Simulation summary

PET-MAD-S 1.6+D3(BJ) (machine-learned potential) predicts that zinc-blende ZnS ([001]–[110] shear strain: +3.6%) has a strain energy of 3.687 meV/atom and a σ_shear of 1.724 GPa. EAM (force field) predicts that tetragonal AuCuAl4 (space group I422) (+1% [001] uniaxial strain) has a strain energy of 0.234 meV/atom and a uniaxial stress σ (positive in tension) of 0.436 GPa.